First-principles data

We ran PET-MAD-S 1.6+D3(BJ) (machine-learned potential) on WSSe in P-3m1, No. 164 ((0001) in-plane biaxial strain of +2%) and found that its energy relative to the unstrained cell is 13.14 meV/atom and its mean in-plane stress, positive in tension is 5.332 GPa.
We ran GFN1-xTB (tight binding) on In2GaAl4P7 in Imm2 (+1% biaxial strain in the (001) plane) and found that its energy relative to the unstrained cell is 1.335 meV/atom and its mean in-plane stress, positive in tension is 0.932 GPa.
When cubic GaSb (-2.4% axial strain along [001] at fixed cross-section) is calculated with PET-OMAD-S+D3(BJ) (machine-learned potential), the energy relative to the unstrained cell is 3.768 meV/atom and the uniaxial stress, positive in tension is -1.856 GPa.
When Na2V3S6Te in P-62m, No. 189 (sheared by +2.25% between the [0001] and [1-100] axes) is calculated with PET-OMat-S (machine-learned potential), the energy relative to the unstrained cell is 0.209 meV/atom and the shear stress is 0.159 GPa.